Calculated properties

Within PBEsol, GeSi4C4Sn [Imm2] (+3% biaxial strain in the (001) plane) is found to have a mean biaxial stress (tension positive) of 6.351 GPa.
Within r²SCAN, SnSiO4 [Pc] (+3% uniaxial strain along [010], other dimensions held) is found to have a direction-averaged hole mass mh (harmonic mean) of 5.091 m_0.
HgP2 [P43212] was studied in PET-OMat-S (machine-learned potential), where its GH equals 28.17 GPa, its polycrystalline Young's modulus (Hill) equals 71.94 GPa, its C11 equals 79.38 GPa, its C12 equals 36.81 GPa, its C13 equals 40.58 GPa and its C33 equals 90.86 GPa.
Ga5AlN6 [Cm] was studied in PBE, where its density ρ equals 5.497 g/cm³, its ⟨dNN⟩ equals 1.946 angstrom, its lattice parameter a equals 11.81 angstrom, its cell length b equals 3.203 angstrom, its unit cell dimension c equals 7.609 angstrom and its conventional-cell β equals 105.2 degrees.
wurtzite germanium carbide (started as wurtzite) was studied in r²SCAN, where its cell volume per atom equals 11.9 Å³ per atom.
Within GW (G0W0 from PBE), ZnO [F-43m] is found to have a calculated Eg^dir of 1.925 eV. In the lab, it shows a band gap of 3.27 eV (zinc blende).
wurtzite magnesium sulphide was studied in r²SCAN, where its calculated Eg^dir equals 3.985 eV.
Within PBEsol, InScO3 [R32] is found to have a minimum optical phonon frequency ω_min at the Γ point (imaginary modes negative) of 155.6 cm^-1.